When the reaction Ru(acac)2(CO)2* → Ru(acac)(CO)2* + acac* on Ru(10-15) precovered with 1.2 acac per nm² (1.69 nm² cell, acac: acetylacetonate) is calculated with optB88-vdW//rev-vdW-DF2 (remark: the same calculation in rev-vdW-DF2 missed its lab check on clean surfaces' barriers; DFT didn't follow the whole path), the activation barrier from the adsorbed reactant is 0.51 eV and the energy of the transition state relative to the gas-phase reactant is -2.49 eV.
When the Ti_Ga defect in 3C-gallium monophosphide (net spin 1 μB at charge 0 and 2 μB at charge -1) is calculated with HISS, the mass-weighted displacement ΔQ between the charge states (0/-1) is 1.06 amu^½ Å and the largest displacement of an atom between the charge states (0/-1) is 0.04 Å.